Simulation summary

formula & symmetry & system & method & remark & result \\
\hline
HfTaC & P3m1 & - & r2SCAN meta-GGA & the magnetic order is undecided & net magnetic moment μ 0.12 μ_B/atom \\
Cu$_{5}$Te$_{4}$ & P$\bar{3}$m1 & - & r2SCAN meta-GGA & - & square root of the Fermi-surface average of v_F² 4.33 10⁵ m/s; ω$_{p}$ (E ∥ a) 3.15 eV; ω$_{p}$ (E ∥ b) 3.15 eV; c-axis plasma energy ħω_p 1.95 eV \\
NaAlF$_{4}$ & Cmcm & (0 1 0) slab & r2SCAN meta-GGA & - & surface energy σ 0.32 J m⁻² \\
Bi3TaO7 & Cmcm & - & r²SCANh, of the electrons alone, at long wavelengths & - & Δn 0.023; refractive index n 2.450 \\
RuB & P63/mmc & - & r2SCAN meta-GGA & - & resistivity of a square wire of width 8 nm at 300 K 16.9 uOhm cm; electron Drude lifetime τ$_{D}$ at T = 300 K from r2SCAN, with spin–orbit correction if any 5.3 fs; phonon contribution to the resistivity at 77 K from Ziman's formula with the r2SCAN functional and any spin-orbit coupling (SOC) correction 3.35 uOhm cm; ħω_p (r2SCAN, incl. any SOC correction) 6.32 eV; r2SCAN phonon-limited temperature coefficient of resistivity α at 300 K with any correction for spin-orbit coupling 0.383 % per K; resistivity along the most resistive direction divided by that along the least resistive (r²SCAN, any spin-orbit correction included) 2.64 \\
CuGaSeS & I2$_{1}$2$_{1}$2$_{1}$ & - & r²SCAN's bands fitted to HSE06's (with spin-orbit coupling) & - & HSE06 band gap of the underlying bands, including spin–orbit coupling 1.72 eV \\
PdSi$_{2}$ & Fm$\bar{3}$m & - & r2SCAN meta-GGA & - & density ρ 5.63 g/cm3; signed distance to the hull of all other phases (positive above) 198 meV/atom; cohesive energy 4.62 eV per atom; density of states at the Fermi level 0.28 per eV per atom \\
CoFe$_{3}$Al$_{8}$N$_{12}$ & P3m1 & wavelength: 555, thickness: 200 & r2SCAN meta-GGA & - & b* (yellowness/blueness) 4; chroma C* 5; solar absorptivity of a planar surface 72 %; light transmittance τ$_{v}$ of a layer of thickness 200 nm under daylight illumination 0.00 % \\
Ca$_{3}$NdO$_{4}$ & R$\bar{3}$m & - & r2SCAN meta-GGA & - & E$_{form}$ -3.13 eV per atom \\
Ho2Al & Pnma & - & r2SCAN meta-GGA & - & volume per atom 25.7 Å³/atom \\
SbBr4 & Fd-3m & - & r²SCAN+rVV10 & - & density ρ 4.25 g/cm3; signed distance to the hull of all other phases (positive above) 125 meV/atom; cohesive energy 2.15 eV per atom; density of states at the Fermi level 0.53 per eV per atom \\
InGaTe$_{5}$ & I$\bar{4}$ & temperature: 600, bands: hse06, carriers: electrons, doping: 19 & AMSET without the carriers' screening of phonons (r²SCAN's bands fitted to HSE06's, with spin-orbit coupling) & - & AMSET-predicted Seebeck coefficient α at 600 K for 10¹⁹ cm⁻³ electron doping -381 uV/K; maximum n-type power factor at 600 K (AMSET) 33.0 μW/(cm K²); peak n-type thermoelectric power factor S²σ at 600 K along the most favorable axis, from AMSET 47.7 μW/(cm K²); n-type power factor anisotropy at 600 K (AMSET, best-axis peak over worst-axis value at the same doping) 1.9; maximum n-type thermoelectric figure of merit at 600 K for an assumed κ$_{L}$ 1.13 \\